compound, symmetry, case, method, remark, result
Mg2Zn3SSe4, R3m, -1.6% biaxial strain in the (10-10) plane, DFT (r2SCAN), without LO-TO splitting, ω_max(Γ) 346 cm-1
Ta-Al compound TaAl5, #38, -, hybrid DFT (HSE06), -, ΔEf -0.12 eV per atom